Simulation summary

Crystal  System  Functional  Remark  Result
amorphous In-Zn oxide (In:Zn = 1:5)  O atom (bonded to 4 Zn; 3.08 Å from the defect) at interstitial H (charge -1; as a hydroxyl; nearest metals Zn at 2.0 Å, Zn at 2.3 Å, Zn at 2.5 Å, Zn at 2.5 Å and Zn at 2.8 Å)  LAK on r2SCAN geometries  such values missed their lab check; a learned potential made the glass; it may ionize in a larger cell; metals trap two of the electrons, and in HSE06 such forms are almost never as stable as charge +1  quadrupole coupling C_Q of ¹⁷O 3.07 MHz
amorphous oxide of In and Ga in the atomic ratio 2:1  O atom (bonded to 4 In; 2.80 Å from the defect) at interstitial H (charge -1; as a hydroxyl; nearest metals Ga at 2.5 Å, In at 2.6 Å, In at 2.7 Å, Ga at 2.8 Å and In at 3.5 Å)  HSE06 on r2SCAN geometries  such values missed their lab check; a learned potential made the glass; it may ionize in a larger cell; metals trap two of the electrons, and in HSE06 such forms are almost never as stable as charge +1  quadrupole coupling C_Q of ¹⁷O 3.74 MHz
In-Ga-Zn oxide (amorphous, 2:3:1 metal atomic ratio)  O atom (bonded to 1 In and 2 Ga; 3.70 Å from the defect) at an O vacancy (charge 0; the missing O was bonded to 2 In and 1 Ga; nearest metals Ga at 1.5 Å, In at 2.4 Å, In at 2.5 Å, Zn at 2.9 Å and Ga at 2.9 Å)  HSE06 on r2SCAN geometries  such values missed their lab check; a learned potential made the glass  quadrupole coupling C_Q of ¹⁷O 5.07 MHz
amorphous oxide of In and Ga in the atomic ratio 1:5  O atom (bonded to 3 Ga; 3.16 Å from the defect) (the lower in coupling of 2 such) at interstitial H (charge -1; as a hydroxyl; nearest metals Ga at 2.3 Å, Ga at 2.8 Å, Ga at 2.8 Å, Ga at 2.8 Å and Ga at 3.2 Å)  r²SCAN  such values missed their lab check; a learned potential made the glass; the structure isn't a minimum in HSE06; metals trap two of the electrons, and in HSE06 such forms are almost never as stable as charge +1  quadrupole coupling C_Q of ¹⁷O 5.12 MHz; field-gradient asymmetry η 0.49
amorphous oxide of Ga and Zn in the atomic ratio 2:1  O atom (bonded to 2 Ga and 1 Zn; 3.57 Å from the defect) at interstitial H (charge +1; as a hydroxyl; nearest metals Ga at 2.3 Å, Ga at 2.4 Å, Ga at 2.6 Å, Ga at 3.3 Å and Ga at 3.3 Å)  r²SCAN  such values missed their lab check; a learned potential made the glass  quadrupole coupling C_Q of ¹⁷O 5.13 MHz; field-gradient asymmetry η 0.38
In-Ga-Zn oxide (amorphous, 3:1:2 metal atomic ratio)  O atom (bonded to 3 In and 1 Ga; 3.21 Å from the defect) at an O vacancy holding one H (charge +1; as H on metal; the missing O was bonded to 1 In and 2 Zn; nearest metals Zn at 1.9 Å, Zn at 2.0 Å, In at 2.1 Å, In at 3.3 Å and Ga at 3.4 Å)  LAK on r2SCAN geometries  such values missed their lab check; a learned potential made the glass  quadrupole coupling C_Q of ¹⁷O 2.45 MHz
amorphous In-Ga oxide (In:Ga = 1:2)  O atom (bonded to 1 In and 2 Ga; 2.55 Å from the defect) at interstitial H (charge +1; as a hydroxyl; nearest metals Ga at 2.2 Å, Ga at 2.4 Å, Ga at 2.7 Å, Ga at 2.7 Å and Ga at 2.8 Å)  HSE06 on r2SCAN geometries  such values missed their lab check; a learned potential made the glass; includes a lasting rearrangement of the glass  quadrupole coupling C_Q of ¹⁷O 5.47 MHz
amorphous In$_{2}$O$_{3}$  O atom (neighbours In at 2.04 Å (which has 4 O), In at 2.07 Å (5 O), In at 2.13 Å (5 O); 2.83 Å from the defect) at an O vacancy (charge +2; the missing O was bonded to 3 In; nearest metals In at 2.3 Å, In at 2.4 Å, In at 3.3 Å, In at 3.4 Å and In at 4.0 Å)  LAK on r2SCAN geometries  such values missed their lab check; a learned potential made the glass; includes a lasting rearrangement of the glass  quadrupole coupling C_Q of ¹⁷O 4.42 MHz; field-gradient asymmetry η 0.75
amorphous In-Ga-Zn oxide (In:Ga:Zn = 4:1:1)  O atom (bonded to 1 In, 1 Ga and 1 Zn; 3.35 Å from the defect) at an O vacancy holding one H (charge +1; as H on metal; the missing O was bonded to 3 In and 1 Zn; nearest metals In at 2.2 Å, In at 2.3 Å, Zn at 2.5 Å, In at 2.6 Å and Ga at 3.3 Å)  HSE06 on r2SCAN geometries  such values missed their lab check; a learned potential made the glass  quadrupole coupling C_Q of ¹⁷O 4.64 MHz
In-Ga-Zn oxide (amorphous, 1:3:2 metal atomic ratio)  O atom (bonded to 2 In and 2 Zn; 3.70 Å from the defect) at an O vacancy (charge +2; the missing O was bonded to 1 In, 1 Ga and 2 Zn; nearest metals Ga at 2.0 Å, Zn at 2.1 Å, Zn at 2.5 Å, In at 2.7 Å and Ga at 3.5 Å)  LAK on r2SCAN geometries  such values missed their lab check; a learned potential made the glass; includes a lasting rearrangement of the glass  quadrupole coupling C_Q of ¹⁷O -1.91 MHz
amorphous oxide of Ga and Zn in the atomic ratio 5:1  O atom (bonded to 3 Ga; 3.74 Å from the defect) at an O vacancy holding two H (charge 0; as two H on metals; the missing O was bonded to 3 Ga; nearest metals Ga at 1.7 Å, Ga at 1.9 Å, Ga at 2.3 Å, Ga at 3.3 Å and Ga at 3.4 Å)  r²SCAN  such values missed their lab check; a learned potential made the glass  quadrupole coupling C_Q of ¹⁷O 3.43 MHz; field-gradient asymmetry η 0.77
In-Ga-Zn oxide (amorphous, 1:4:1 metal atomic ratio)  O atom (bonded to 1 In and 2 Ga; 2.78 Å from the defect) at an O vacancy (charge +2; the missing O was bonded to 1 In and 2 Ga; nearest metals Ga at 2.1 Å, In at 2.1 Å, Ga at 2.6 Å, Ga at 3.0 Å and In at 3.5 Å)  LAK on r2SCAN geometries  such values missed their lab check; a learned potential made the glass  quadrupole coupling C_Q of ¹⁷O 4.09 MHz